{"compound": "FeF2", "system": "(001) film, about 10 Å thick, with Cl for the outermost F", "method": "PBEsol+DMFT", "largest local d moment surviving at long times in the paramagnet [μ_B]": 3.914, "max. d-shell μ_inst [μ_B]": 3.928}
{"compound": "PdGeS3", "space_group": "Cmc21", "system": "sheet, 3 layers", "method": "PBEsol+DMFT", "largest local d moment surviving at long times in the paramagnet [μ_B]": 0.027, "max. d-shell μ_inst [μ_B]": 0.839}
{"compound": "MnMoAs", "space_group": "F-43m, No. 216", "method": "PBEsol+DMFT", "largest local d moment surviving at long times in the paramagnet [μ_B]": 0.099, "max. d-shell μ_inst [μ_B]": 1.881, "quasi-particle mass in units of the bare band mass": 1.257}
{"compound": "TiWO4", "space_group": "I-4m2, No. 119", "system": "substitutional F on the O site (next to 2 Ti and 1 W), 12.5% F", "method": "PBEsol+DMFT", "largest local d moment surviving at long times in the paramagnet [μ_B]": 0.035, "max. d-shell μ_inst [μ_B]": 1.276}